Simulation summary

With r2SCAN, we obtain for La2Mo2Ge2C (No. 12) an elastic constant C11 of 220 GPa, an elastic constant C12 of 100 GPa, an elastic constant C13 of 44.8 GPa, an elastic constant C22 of 168 GPa, an elastic constant C23 of 75.1 GPa and an elastic constant C33 of 174 GPa.
With r2SCAN, we obtain for YSc3Ga4 (No. 123) an elastic constant C11 of 149 GPa, an elastic constant C12 of 16.3 GPa, an elastic constant C13 of 70.2 GPa, an elastic constant C33 of 97.4 GPa, an elastic constant C44 of 66.6 GPa and an elastic constant C66 of 12.0 GPa.